Computed values

TaMn3Zn4 (space group Cmmm), +1.5% biaxial strain in the (100) plane; AM05; net magnetic moment μ 1.00 Bohr magnetons per atom
NbN (space group P6₃mc, No. 186), P = 6 GPa; DFT-PBEsol; unit-cell edge length a 3.115 Å; lattice parameter c 5.943 Å; mass per unit volume 7.112 g/cm^3; average nearest-neighbor distance ⟨d_NN⟩ 1.952 Å; minimum first-shell coordination distance d_min of N 1.952 Å; maximum first-shell N–neighbour separation r_max 2.067 Å; vs measured: NbN (hexagonal) at ambient pressure: density 8.43 g/cm³